α-Zr2O(PO4)2(001) slab, outermost layer ZrO3, subsurface OP, from the bulk band edges
functional: HSE06
electron affinity: 1.5 eV

perovskite SrHfS3 (Pnma), (010) surface, ending in S over Hf, from the bulk band edges
functional: HSE06
electron affinity: 4.6 eV

Mg1 N2 Zr1(100) slab (I4_1/amd), outermost layer Mg1 N2 Zr1, subsurface Mg1 N2 Zr1, from the bulk band edges
functional: HSE06
electron affinity: 3.0 eV

SrCaMo2O8 (I-4m2), (110) surface, ending in 2 O over SrMo, from the bulk band edges
functional: r²SCAN
electron affinity: 3.5 eV

Al2 S4 Zn1(001) slab (I-4), outermost layer half a layer of Al, subsurface 2 S, from the bulk band edges
functional: HSE06
electron affinity: 4.4 eV

Al1 Ga1 In1 Sb3(001) slab (Imm2), outermost layer In, subsurface Sb and Al, from the bulk band edges
functional: HSE06
electron affinity: 3.2 eV

B1 Na1 S2(11-20) slab (R-3c), outermost layer Na2S, subsurface S, from the bulk band edges
functional: HSE06
electron affinity: 1.6 eV

δ-GeS2 (I41/acd), (110) surface, ending in S over Ge, from the bulk band edges
functional: r2SCAN+rVV10
electron affinity: 3.9 eV

Na3In2(PO4)3 (C2/c), (010) surface, ending in half a plane of Na2O4 over Na, from the bulk band edges
functional: HSE06
electron affinity: 2.6 eV

F2 O3 Te2(001) slab (P-1), outermost layer F, subsurface OF, from the bulk band edges
functional: r2SCAN+rVV10
electron affinity: 3.6 eV

Ag2 Mg1 S4 Sn1(110) slab (I-4), outermost layer half a layer of AgMg, subsurface S, from the bulk band edges
functional: HSE06
electron affinity: 5.1 eV

Mg1 Mo2 O4(100) slab (Fd-3m), outermost layer half a layer of Mo2O4, subsurface Mg, from the bulk band edges
functional: r2SCAN+U
electron affinity: 2.6 eV

Cu2 Ga2 Se1 Te3(110) slab (C2), outermost layer Cu, subsurface Te, from the bulk band edges
functional: HSE06
electron affinity: 3.9 eV

rock-salt GaN (Fm-3m), (311) surface, ending in half a plane of N over Ga, from the bulk band edges
functional: HSE06
electron affinity: 4.6 eV
experiment: GaN (P63mc): electron affinity 4.1 eV

Ba1 Mn2 O14 Si4 Sr2(100) slab (C2), outermost layer half a layer of BaMn2, subsurface 2 O, from the bulk band edges
functional: r2SCAN+U
electron affinity: 2.4 eV

Ag2InAlSe4 (I-4), (101) surface, ending in Ag over Se and Ag, from the bulk band edges
functional: HSE06
electron affinity: 4.5 eV

orthorhombic Ca2Si(100) slab, outermost layer Ca, subsurface Ca, from the bulk band edges
functional: HSE06
electron affinity: 1.7 eV

β-Ga2Se3 (Cc), (010) surface, ending in Se over GaSe, from the bulk band edges
functional: HSE06
electron affinity: 3.8 eV

H1 Na1 O1(001) slab (P2_1/m), outermost layer H, subsurface O, from the bulk band edges
functional: HSE06
electron affinity: -0.4 eV

Al1 F5 Tl2(100) slab (Cmcm), outermost layer half a layer of Tl, subsurface F, from the bulk band edges
functional: HSE06
electron affinity: 1.7 eV

Al2 Cu2 S1 Se3(110) slab (C2), outermost layer Se, subsurface Al and Se, from the bulk band edges
functional: r²SCAN
electron affinity: 3.9 eV

NaMo6Cl13 (P-1), (001) surface, ending in Na over Cl, from the bulk band edges
functional: r2SCAN+U+rVV10
electron affinity: 3.2 eV

Mn2 O6 Ti1(10-11) slab (P-31m), outermost layer O, subsurface O and Mn, from the bulk band edges
functional: HSE06
electron affinity: 5.4 eV

Al1 Ba2 Bi1 S5(010) slab (Pnma), outermost layer Ba, subsurface S, from the bulk band edges
functional: r2SCAN+rVV10
electron affinity: 1.4 eV